Calculated properties

near-interface Ga_Hf in an a-HfO₂/a-InGaZnO₄ stack, distance to interface 2 = 5.9 Å, in a-HfO₂, O coordination number 7; TASK (remark: one site in one model; one charge is only metastable; the glass itself may hold the carrier; the same calculation in HSE06 missed its lab check); Fermi level above the amorphous InGaZnO₄ VBM at which charge states 0 and -1 have equal formation energy: 0.17 eV
adsorbate-free Rh(111), band of the symmetric Rh-O stretch of O bonded to C and three Rh (mixed with the motion of the slab's own bonds; skeletal bend at Rh bonded to O and 9 Rh; one mode per cell) at the reacting site before the step OMe* → O* + CH3* (earlier: OMe is adsorbed alone), 1.0 nm² surface cell; DFT (PBEsol) (remark: not checked against measurements); integrated IR absorption intensity per cell, polarised along the surface normal: 0.8 km/mol
unsupported (112̄0) film of hexagonal (P-3m1) La₂O₃, 8 cation layers thick, indexed in a 3.9 × 3.9 × 6.1 Å basis, double-sided H₂O adsorption, 2 per side per 41 Å² cell; HSE06 on r2SCAN+rVV10 geometries (remark: the same calculation in r2SCAN+rVV10 missed its lab check); surface energy (mean of both faces, relative to the crystal and free H2O at 0 K): -0.09 J m⁻²; energy of adsorption on the initially bare film, per H₂O (negative when energetically favoured): -1.459 eV
AlSb (F-43m) with Si on 3.12% of the Al sites (5.4×10²⁰ cm⁻³), periodic array of neutral dopants, at the undoped r2SCAN+rVV10 lattice, no spin-orbit coupling; HSE06 on r2SCAN geometries (remark: not checked against measurements; a negative gap means that bands overlap); calculated energy gap between the highest occupied and lowest unoccupied bands of the doped cell on the k-point mesh: -0.105 eV
reaction Ru(CO)5(g) + 3/2 AlH(CH3)2(g) → RuAl(s) + 1/2 Al(CH3)3(g) + 5 CO(g) + 3/2 CH4(g); optB88-vdW//rev-vdW-DF2 (remark: this method missed its lab check, putting depositions too far uphill); electronic energy change of the reaction, ΔE: 0.52 eV; Gibbs free energy of reaction at 200 °C and 1 bar partial pressure of each gas: -2.21 eV; Gibbs free energy of reaction at 300 °C and 1 bar partial pressure of each gas: -2.76 eV; Gibbs free energy of reaction at 400 °C and 1 bar partial pressure of each gas: -3.30 eV
stibnite Sb₂S₃ (space group Pnma), Mg-on-Sb substitution, 4c Wyckoff site, 6 S neighbors, mean distance 2.84 Å; r2SCAN+rVV10; QTAIM charge of the Mg atom with the defect in the +1 charge state: 1.69 e; QTAIM charge of the Mg atom with the defect in the -1 charge state: 1.69 e
wurtzite GaN, Mg–Cd defect pair (Mg_Ga–Cd_Ga), charge -1, spin 1/2, about Cs symmetry, nucleus: N with 3 Ga at 1.91 to 1.92 Å and 1 Mg at 2.05 Å, 3.11 Å from the atom with the most spin; HSE06 hybrid DFT; isotropic hyperfine parameter A_iso of ¹⁴N: 4.59 MHz; ¹⁴N anisotropic hyperfine constant b (A∥ = a + 2b): 2.81 MHz; quadrupolar coupling constant CQ for nitrogen-14: -1.58 MHz; EFG asymmetry (Vxx − Vyy)/Vzz: 0.09; atomic spin population (Voronoi partitioning): 0.051 electrons; s-orbital spin population in the atom's PAW sphere: 0.002 electrons
Ta₂N (space group P3̄1m), V_Ta–B complex, B coordinated by 5 Ta and 2 N; r2SCAN meta-GGA; lowest of the three local vibrational mode energies of B (host atoms fixed): 48 meV; B LVM energy (middle of 3 modes, fixed host): 89 meV; vibrational quantum hν of B in a rigid host (stiffest of three modes): 96 meV
wurtzite AlN (space group P63mc), interstitial N next to interstitial N, charge -1, spin 1/2, about C1 symmetry, nucleus: Al with 4 N at 1.82 to 1.90 Å, 4.18 Å from the atom with the most spin; r2SCAN on HSE06 geometries (remark: the isotropic part lacks core polarization); isotropic hyperfine parameter a for ²⁷Al: 8.31 MHz; ²⁷Al dipolar hyperfine coupling b (A∥ = a_iso + 2b): 1.75 MHz
Zn on Hf's site near the interface of amorphous HfO2 on amorphous InGaZn4O7, 1.1 Å into the amorphous HfO2 from interface 2, at a site bonded to 6 O; HSE06 hybrid DFT (remark: one site in one model; shallow levels aren't counted); thermodynamically stable charge state with EF at the valence band maximum of amorphous InGaZn₄O₇: 0.00 e; defect charge state with the Fermi level at the conduction band edge of amorphous InGaZn₄O₇: -2 e
freestanding 1T-HfS₂ monolayer with one Hf adatom; r2SCAN+rVV10 with spin–orbit coupling (remark: such values missed their lab check); transition level ε(−1/0) measured from the VBM: 1.46 eV; transition level ε(−1/0) measured down from the CBM: 0.10 eV; ε(0/-1) − E_vac: -5.18 eV; transition level ε(−2/−1) measured from the VBM: 1.85 eV; transition level ε(−2/−1) measured down from the CBM: -0.29 eV; ε(-1/-2) − E_vac: -4.79 eV
free-standing Hf₀.₅Zr₀.₅O₂ slab (parent phase: non-polar orthorhombic Pbcn, orientation: (011), cation layers: 8), orientation given in the axes of a 4.9 × 5.7 × 5.2 Å cell, Hf planes alternating with Zr planes, 3 H₂O per surface, in-plane cell area 38 Å²; PBEsol on r2SCAN+rVV10 geometries (remark: the same calculation in r2SCAN+rVV10 missed its lab check); surface energy (mean of both faces, relative to the crystal and free H2O at 0 K): -0.21 J m⁻²; energy of adsorption on the initially bare film, per H₂O (negative when energetically favoured): -1.425 eV
monoclinic HfO₂ (space group P2₁/c), Rh-on-Hf substitution, charge +2, spin 3/2, about C1 symmetry, nucleus: O with 3 Hf at 2.05 to 2.12 Å, 5.18 Å from the atom with the most spin; r2SCAN on HSE06 geometries (remark: a lower, rearranged state exists; the sign means little, as η is near 1); electric quadrupole interaction constant eQV_zz/h of O-17: -0.93 MHz
diamond cubic Si (space group Fd-3m), Pt on Si's site next to Te on Si's site, net spin 0 μB at charge +2 and 1 μB at charge +1; DD-r2SCAN (remark: such barriers missed their lab check, and real ones can be far lower); electron capture barrier from Marcus theory (initial charge state +2): 1.22 eV; classical activation energy for hole capture at charge +1, from the CC diagram: 0.02 eV; nonradiative hole capture barrier in the Marcus approximation, charge state +1 before capture: 0.02 eV
clean TiN(100) surface, C atom (in C11H10Co2O5; bonded to O and 2 Co) of the adsorbed product of the step CCTBA → CO* + C11H10Co2O5* (CCTBA dissociates at its Co-C bond), adsorbed at a surface density of 0.86 × 10¹⁴ per cm²; PBEsol ΔSCF on r2SCAN+rVV10 geometries (remark: its lab check passed, but had no case like this; the product may have lower forms); C 1s binding energy (referenced to the Fermi level, calibrated to one measured line): 286.07 eV
a free-standing (001) film of 6 cation layers cut from polar orthorhombic (Pca21) ZrO2, polar axis c, 1×2 cell, with 2 × (OH⁻ added on the positive face and H⁺ added on the negative face), doped with 1 Be for Zr and 1 O vacancy per 53 Å² cell, dopants in the outermost cation layer at the polarization's negative face; LDA on r2SCAN+rVV10 geometries (remark: not checked against measurements; sensitive to the arrangement of H); change in vacuum-level offset upon doping (positive-polarization face minus negative-polarization face): -0.30 eV
α-cristobalite SiO₂(101) surface with 4.9 single silanol groups/nm², reaction O-As(NMe2)2* + H2O → O-As(NMe2)(OH)* + HNMe2 (co-reactant's ligand exchange; following O-H* + As(NMe2)3 → O-As(NMe2)2* + HNMe2; the grafted As is bonded to one O of the surface), cell area 1.63 nm²; rev-vdW-DF2//r2SCAN+rVV10 (remark: r2SCAN+rVV10 missed its lab check on barriers); transition-state energy above the adsorbed reactants: 0.96 eV; relative energy of the TS (separated reactants = 0): 0.23 eV; Ea,rev (from adsorbed products): 0.01 eV
Si(110) (rest of the surface covered with H), reaction I* + H* → HI(g) (recombinative desorption) at two bonded surface atoms (Si-I and Ge-H), cell area 1.25 nm²; HSE06-D3(BJ)//r2SCAN+rVV10 with a CCSD(T) cluster correction (remark: not checked against measurements); E(separated products) − E(initial state): 2.84 eV; energy change to the adsorbed products, before desorption: 2.64 eV; energy of desorption of the volatile reaction product: 0.20 eV
the aqueous cleavage of the Si-Sb bond of SiF3-SbH2 (a cluster model of antimony-doped silicon) by OH⁻, 3 further explicit waters, etchant at 1 mol/L, associative path; ωB97M-V/SMD//B3LYP-D4 (remark: this method missed its lab check); G(reactant complex) − G(separated reactants) at 25 °C: 34.6 kJ/mol; relative free energy ΔG of the adduct IM1 at 25 °C (separated reactants taken as zero): -64.4 kJ/mol; Gibbs free energy change ΔG on going from the separated reactants to the second TS (Si–Sb scission) at 25 °C: -33.9 kJ/mol; Gibbs free energy of the second intermediate (bond cleaved, new group on the central atom) relative to the separated reactants at 25 °C: -53.7 kJ/mol; Gibbs free energy of intermediate 3 (bond cleaved, new group on the central atom) relative to the separated reactants at 25 °C: -36.3 kJ/mol; G(TS4) − G(separated reactants) for H transfer at 25 °C: -25.6 kJ/mol
NbC (space group Fm-3m), Mn migration by the interstitial mechanism; optB86b-vdW on r2SCAN geometries (remark: not checked against measurements); activation energy for migration in three dimensions: 1.59 eV; solution energy at the highest saddle point, relative to bulk Mn: 6.39 eV
IrO₂ (space group P4₂/mnm), rutile-type, [110] uniaxial tension, all other stress components relaxed; RPBE (remark: past the first instability in r2SCAN); σ_true (tension, ε = 15%): 27.4 GPa
reaction Ni(CH2CHCH2)(Cp)* → Ni(CH2CCH2)(Cp)* + H* on Si-terminated NiSi2(111) precovered with 5.2 I per nm², supercell area of 1.15 nm²; harmonic transition-state theory on optB88-vdW//rev-vdW-DF2 (remark: the same calculation in rev-vdW-DF2 missed its lab check on clean surfaces' barriers; may be too fast, as any rise to the separated fragments isn't counted); log10 k_fwd (s⁻¹) at 200 °C: 3.3; log10 k_fwd (s⁻¹) at 300 °C: 5.0; log10 k_fwd (s⁻¹) at 400 °C: 6.2
adsorbate-free Mo(110), band of the rock of CH3 bonded to Al (the lower in wavenumber of 2 such; one mode per cell) at the reacting site after the step AlHMe2 → AlMe2* + H*, 1.1 nm² surface cell; rev-vdW-DF2 (remark: not checked against measurements; the product may have lower forms); integrated IR absorption intensity per cell, polarised along the surface normal: 0.2 km/mol
rearranged, initially bare β-Ga₂O₃(010) with 7.3 O/nm² each replaced by 2 F, 1.37 nm² supercell; RPBE//r2SCAN+rVV10 (remark: a rebuilt layer, which a real surface needn't reach); ΔV_vac relative to the unmodified surface, referenced to the bulk-like potential in the slab interior: 0.72 eV
gas-phase reaction TiCl₃F + HCl → TiCl₄ + HF; ωB97M-V//ωB97X-D3(BJ) (remark: this method missed its lab check on activation energies); activation enthalpy at 298 K relative to the separated reactants on the singlet surface: 60.3 kJ/mol
one niobium atom incorporated on the silicon sublattice in the outermost plane of the silicon-terminated (101̄2) face of NbSi₂; rev-vdW-DF2; Nb height above the topmost atoms of the clean surface: 0.30 Å; off-center displacement of Nb: 0.79 Å; nearest-neighbor Nb–Si distance: 2.52 Å; distance from the Nb atom to its nearest Nb neighbor: 2.60 Å; Bader charge on Nb: 0.33 e; maximum host-atom displacement: 0.19 Å
amorphous In-Ga-O with In:Ga = 1:5, O atom (bonded to 1 In and 2 Ga; 3.74 Å from the defect) at an O vacancy (charge 0; the missing O was bonded to 3 Ga; nearest metals Ga at 1.5 Å, Ga at 1.5 Å, Ga at 3.4 Å, Ga at 3.7 Å and Ga at 3.7 Å); r2SCAN meta-GGA (remark: not checked against measurements; a learned potential made the glass; includes a lasting rearrangement of the glass; with the core hole its sign may differ); initial-state ΔBE(O 1s) vs. the O mean in the defect-free film: 0.34 eV; initial-state O 1s core-level shift (CLS) from the same atom's binding energy in the pristine structure: 0.74 eV
the reaction Ni(CH3NC(CH3)NCH2)(Me-amd)* → Ni(Me-amd)* + CH3NC(CH3)NCH2* on Ni(111), Me-amd: N,N'-dimethylacetamidinate; harmonic transition-state theory on RPBE//rev-vdW-DF2 (remark: the barrier may be too low, as DFT didn't follow the whole path; DFT didn't follow the whole path); log10 k_fwd (s⁻¹) at 200 °C: 9.3; log10 k_fwd (s⁻¹) at 300 °C: 10.3; log10 k_fwd (s⁻¹) at 400 °C: 11.1; base-10 logarithm of the per-site reverse rate constant in s⁻¹ at 300 °C and unit coverages: 1.6
B4 ZnO, N interstitial, charge 0, spin 1/2, about Cs symmetry, nucleus: Zn with 4 O at 1.93 to 1.97 Å, 2.69 Å from the atom with the most spin, mean of 2 alike; HSE06 hybrid DFT (remark: the isotropic part lacks core polarization); isotropic part of the zinc-67 hyperfine coupling: 11.3 MHz; ⁶⁷Zn anisotropic hyperfine constant b (A∥ = a + 2b): 2.12 MHz
the gas-phase ligand exchange ScHCl2 + SiH4 → ScH2Cl + SiH3Cl; collision-limit rate theory on PBE0-D3(BJ)//ωB97X-D3(BJ) (remark: not checked against measurements; no saddle was found, and the real rate may be far lower); log10 of an upper bound on the high-pressure-limit rate coefficient in cm³ molecule⁻¹ s⁻¹ at 100 °C: -28.7; log10 of an upper bound on the high-pressure-limit rate coefficient in cm³ molecule⁻¹ s⁻¹ at 200 °C: -24.4; log10 of an upper bound on the high-pressure-limit rate coefficient in cm³ molecule⁻¹ s⁻¹ at 300 °C: -21.6; log10 of an upper bound on the high-pressure-limit rate coefficient in cm³ molecule⁻¹ s⁻¹ at 400 °C: -19.6
α-Al2O3 (space group R-3c), C on Al's site next to Zn on Al's site, charge +1, C1 symmetry, atom: the defect's C, with 3 O as neighbours; r2SCAN meta-GGA; highest single-atom vibrational wavenumber with all other atoms frozen: 1265 cm-1; Einstein wavenumber along the intermediate principal axis (all other atoms fixed): 1208 cm-1; Einstein wavenumber along the softest principal axis (all other atoms fixed): 724 cm-1
Ru₂Al₃ (space group I4/mmm), Ru randomly substituted for Al, defect concentration 20% on the Al sublattice, 12.0 per 100 sites overall, FM starting configuration; LDA on PBEsol geometries (remark: a cell changed shape, which a film might not allow); DOS at EF: 0.54 states/(eV atom)